First-principles data

Crystal	Symmetry	Case	Method	Remark	Result
the aqueous cleavage of the Si-N bond of Si(NH2)2(OH)-NHSiH3 (a cluster model of silicon nitride) by H3PO4	-	6 further explicit waters, etchant at 1 mol/L, associative path	r2SCAN-D4/SMD//B3LYP-D4	this method missed its lab check; probably overstates the barrier, as another protonated group would leave first; another path, with a much lower barrier, may be taken instead; ωB97M-V's Si-N barriers are far below those from measured etch rates	Gibbs energy barrier at 25 °C (largest rise from the reactants or any minimum reached first) 45.9 kJ/mol; log10 of the Eyring rate per bond in s⁻¹ (25 °C, 1 mol/L of etchant) 4.8
α-Al2O3	R-3c	Re on Al's site, net spin 1 μB at charge -3 and 0 μB at charge -4	DD-r2SCAN	one charge is never the lowest (negative U); an unsure charge correction; such values missed their lab check	vertical emission energy if radiative (electron capture at charge -3) 0.62 eV; vertical photoionization energy (electron release from charge -4) 3.34 eV; vertical emission energy if radiative (hole capture at charge -4) 6.81 eV; vertical photoionization energy (hole release from charge -3) 9.53 eV
In-Ga-O in the amorphous phase (In:Ga at. ratio 1:2)	-	O atom (neighbours Ga at 1.83 Å (which has 4 O), Ga at 1.84 Å (4 O), In at 2.18 Å (2 O); 3.45 Å from the defect) at an O vacancy holding one H (charge -1; as H on metal; the missing O was bonded to 2 In and 1 Ga; nearest metals Ga at 1.6 Å, In at 2.4 Å, In at 2.5 Å, Ga at 3.2 Å and Ga at 3.4 Å)	HSE06 ΔSCF on r2SCAN geometries	not checked against measurements; a learned potential made the glass; metals trap two of the electrons, and in HSE06 such forms are almost never as stable as charge +1; includes a lasting rearrangement of the glass; without the cell's charged background, about 0.2 eV higher per unit of positive charge	core-level O 1s binding-energy shift (relative to its element's mean in the defect-free film) 0.26 eV
tetragonal O3SrTi	-	Ag dopant on a Ti site (Ag_Ti), charge -1, spin 1, about C1 symmetry, nucleus: O with 1 Ti at 1.84 Å, 1 Ag at 2.09 Å and 3 Sr at 2.57 to 2.77 Å, 2.09 Å from the atom with the most spin, mean of 3 alike	HSE06	some of the distortion may be the host's own	isotropic ¹⁷O hyperfine coupling a -39.8 MHz; axial ¹⁷O hyperfine coupling b (A∥ = a + 2b) -12.5 MHz; quadrupole coupling eQVzz/h of ¹⁷O -3.89 MHz; field-gradient asymmetry η 0.06; net spin on the atom (in its Voronoi cell) 0.145 electrons; net s spin on the atom (in its PAW sphere) 0.010 electrons
C	Fd-3m	Na on C's site, charge -2, spin 1/2, about C3v symmetry	DD-PBE0 on HSE06 geometries	-	net spin on all the C atoms 0.95 electrons; net spin on all the Na atoms 0.05 electrons
Hf0.75Zr0.25O2 in the orthorhombic Pbcn structure with 3.12% Mg on the cation sublattice and 1.56% charge-compensating vacancies on the O sublattice	-	stress-free, one quasi-random Hf23Zr8MgO63 cell	r2SCAN+rVV10	not checked against measurements	shortest edge of the pseudocubic cell 4.939 Å; middle edge of the pseudocubic cell 5.198 Å; longest edge of the pseudocubic cell 5.670 Å
water-mediated scission of the Si-Si σ bond in Si(OH)3-Si(OH)3 in the aqueous phase (silicon cluster model)	-	3 further explicit waters, in pure water, an alternative to the lowest path found, associative path	ωB97M-V/C-PCM//B3LYP-D4	this method missed its lab check	Gibbs energy barrier at 25 °C (largest rise from the reactants or any minimum reached first) 120.5 kJ/mol
the transition state of the gas-phase protolysis MoHCp(CO)3 + HCl → MoCpCl(CO)3 + H2	-	singlet path	ωB97X-D3(BJ)	-	magnitude of the imaginary frequency 610 cm-1; Mo-H distance (additional bond between the two reactants) 2.23 Å; Mo-H Mayer bond order (additional bond between the two reactants) 0.13; total Hirshfeld charge on the first reactant's atoms 0.47 e
In-Zn-O in the amorphous phase (In:Zn at. ratio 1:3)	-	hydroxyl's O at interstitial H (charge +1)	HSE06 ΔSCF on r2SCAN geometries	a learned potential made the glass; some sites include a lasting rearrangement of the glass	scatter (1σ) of the core-level O 1s binding-energy shift (over 31 sites) 0.44 eV
isolated AlN(10-10) slab of 6 cation planes built from the P6_3mc wurtzite phase	-	3×2 cell, bare, doped with 1 Ga for Al per 92 Å² cell, dopants in the second cation layer	PBEsol on r2SCAN+rVV10 geometries	the same calculation in r2SCAN+rVV10 missed its lab check	segregation energy from the film's middle (negative if favorable) -0.027 eV per Ga
reactant complex of the gas-phase ligand exchange CuI + Al(N(CH3)2)3 → Cu(N(CH3)2) + Al(N(CH3)2)2I	-	singlet	ωB97X-D3(BJ)	-	entropy at 298 K and 1 bar relative to the separated reactants -150.3 J/(mol K); Cu-Al distance (additional bond between the two reactants) 2.58 Å; Cu-Al Mayer bond order (additional bond between the two reactants) 0.12; total Hirshfeld charge on the first reactant's atoms -0.13 e
hydrogen-terminated Si(001)-2×1 surface	-	reaction GeH3SiH3(g) + H* → SiH3* + GeH4(g) (exchange with a surface group; the molecule's Si atom gives one of its own H atoms to the leaving group, and takes the surface's) at a surface Si atom, 2.36 nm² cell	RPBE//r2SCAN+rVV10	not checked against measurements; a lower path may exist	activation barrier (from the adsorbed state) 1.61 eV; transition-state energy (relative to the separated reactants) 1.97 eV; reverse barrier (from the adsorbed products) 1.77 eV; overall barrier (largest rise from any state to a later one, desorption included) 1.97 eV
IrSi	Pnma	free-standing (101) slab, 1.25 nm thick,, 18 atomic layers, both faces Ir-terminated and cut 0.21 Å above the next Si layer, 300 K, current along [10-1]	RPBE on rescaled r2SCAN geometries	not checked against measurements; functionals differ widely on its moments	ballistic conductance per width (Fermi level shifted by -0.2 eV) 6.04 G₀/nm; ballistic conductance per width (Fermi level shifted by -0.1 eV) 5.07 G₀/nm; ballistic conductance per width (Fermi level shifted by +0.1 eV) 3.26 G₀/nm; ballistic conductance per width (Fermi level shifted by +0.2 eV) 3.18 G₀/nm
aqueous oxidation of the Ge-Si bond of Ge(OH)2-Si on an edge of a ten-atom cage cut from silicon and capped with H, as on a (100) face, with Si elsewhere (a cluster model of SiGe) by H2O2	-	3 further explicit waters, etchant at 1 mol/L, multistep oxidation	r2SCAN-D4/SMD//B3LYP-D4	this method missed its lab check; ωB97M-V's barriers for Ge and SiGe are far above those from measured etch rates	Gibbs energy barrier at 25 °C (largest rise from the reactants or any minimum reached first) 61.6 kJ/mol; log10 of the Eyring rate per bond in s⁻¹ (25 °C, 1 mol/L of etchant) 2.0
rock salt Zn0.67Mg0.33O with Na on 8.33% of the cation sites and compensating vacancies on 4.17% of the O sites	-	stress-free, one quasi-random Zn28Mg16Na4O46 cell	HSE06 on r2SCAN+rVV10 geometries	the same calculation in r2SCAN+rVV10 missed its lab check	energy relative to the wurtzite phase 56.0 meV per formula unit
an O vacancy with added 2 H near the interface of orthorhombic Hf0.5Zr0.5O2(100) on amorphous SiO2	-	3.0 Å into the orthorhombic Hf0.5Zr0.5O2 from interface 1	HSE06	one site in one model; a metastable level; the passivant doesn't stay bonded at the defect; a nearby site is lower; a lower state of another sort isn't counted; its depth differs with its charge; this method missed its lab check	transition level above valence band of orthorhombic Hf0.5Zr0.5O2 (+4/+3) 3.47 eV